First-principles data

SCAN+rVV10 predicts that MgAs3P (Pc, monoclinic) (remark: doubtful: it includes the strain energy of another functional's geometry) has an E_mix (ref. MgP4 and MgAs4, both P21/c) of 24.88 meV/atom.